- PbGe<sub>7</sub> (I-42m): WC density of states within about 0.2 eV of the Fermi level 0.057 states/eV per atom
- Cr<sub>4</sub>Ru (I4/m), +1% isotropic strain within the (001) plane: r²SCAN density of states within about 0.2 eV of the Fermi level 1.088 states/eV per atom, energy relative to the unstrained cell 3.908 meV/atom, mean in-plane stress, positive in tension 5.119 GPa
- ScTeSe (Cm): SG4 density of states within about 0.2 eV of the Fermi level 0.346 states/eV per atom
- Ru<sub>2</sub>PtGa<sub>4</sub> (I4/mmm): HISS+SOC density of states within about 0.2 eV of the Fermi level 0.217 states/eV per atom
- Hf<sub>2</sub>Ge (I4/mcm), ε = +4.5% along [100], all other strain components zero: HSE06 (remark: doubtful) density of states within about 0.2 eV of the Fermi level 0.322 states/eV per atom
- TaMo5 (Cmmm), +2% biaxial strain in the (001) plane, other dimensions held: PBEsol density of states within about 0.2 eV of the Fermi level 0.520 states/eV per atom, energy relative to the unstrained cell 22.90 meV/atom, mean in-plane stress, positive in tension 11.07 GPa
- CaAg<sub>4</sub>Sb<sub>2</sub> (R-3m): PBEsol density of states within about 0.2 eV of the Fermi level 0.172 states/eV per atom, shear modulus (Hill average) 16.64 GPa, Young's modulus (Hill average) 46.01 GPa, elastic constant C11 130.6 GPa, elastic constant C12 61.44 GPa, elastic constant C13 36.51 GPa
- MoPt (Pmma): v2-sregTM density of states within about 0.2 eV of the Fermi level 0.708 states/eV per atom, mean Fermi velocity 3.793 10⁵ m/s
- Bi<sub>3</sub>PS<sub>2</sub> (Immm): LDA density of states within about 0.2 eV of the Fermi level 0.474 states/eV per atom
- Zr<sub>2</sub>MoPt (Fm-3m): r²SCAN density of states within about 0.2 eV of the Fermi level 0.380 states/eV per atom, mean Fermi velocity 4.416 10⁵ m/s
- MgZrIrCo (F-43m), +3% isotropic strain within the (110) plane: TPSS density of states within about 0.2 eV of the Fermi level 0.354 states/eV per atom, mean Fermi velocity 3.276 10⁵ m/s
- CaZnGa2Al (I-4m2), +1.5% biaxial strain in the (001) plane: HISS density of states within about 0.2 eV of the Fermi level 0.174 states/eV per atom, energy relative to the unstrained cell 4.107 meV/atom, mean in-plane stress, positive in tension 2.149 GPa
- CaNi3ZnAl (P2/m): r²SCAN+rVV10 density of states within about 0.2 eV of the Fermi level 0.536 states/eV per atom
- SrCu<sub>2</sub>Si (P6<sub>3</sub>/mmc): PBEsol density of states within about 0.2 eV of the Fermi level 0.360 states/eV per atom, shear modulus (Hill average) 34.07 GPa, Young's modulus (Hill average) 87.93 GPa, elastic constant C11 172.9 GPa, elastic constant C12 63.86 GPa, elastic constant C13 20.90 GPa
- PtRh<sub>2</sub>Cd (Cmmm): MS-PBEl density of states within about 0.2 eV of the Fermi level 0.971 states/eV per atom, mean Fermi velocity 4.168 10⁵ m/s
- Y2SnSe (R-3m): LDA (VWN) density of states within about 0.2 eV of the Fermi level 0.402 states/eV per atom, mean Fermi velocity 4.107 10⁵ m/s